Calculated properties

## MnP-type zirconium monotelluride
r2SCAN+rVV10 results
modulus of rigidity (G): 51 GPa
Young modulus: 130 GPa

## LiBC (space group P63/mmc)
r²SCAN results
modulus of rigidity (G): 140 GPa
Young modulus: 324 GPa